evGW0@r2SCAN gives Hg2ZnSSe2 in Cmc21 a calculated bandgap energy of 0.6 eV.
r²SCAN predicts that Al3CuTiSc in P-6m2 ((2,2) superlattice) has an average DOS within approximately ±0.4 eV of the Fermi level of 0.542 states/eV per atom.
r2SCAN+D3(BJ) gives TiZrSe2S2 in Pm ((1,1) superlattice) an atomic volume of 22 Å^3/atom.
r²SCAN predicts that BiYO3 in P-3m1 ((2,2) superlattice) has a c33 of 169.5 GPa, a c44 of 55.52 GPa, a Poisson's ratio (Hill) of 0.377, a longitudinal wave velocity of the polycrystalline aggregate of 4.904 km/s, a v_t (polycrystal) of 2.177 km/s and a Debye temperature from elastic constants of 300.0 K.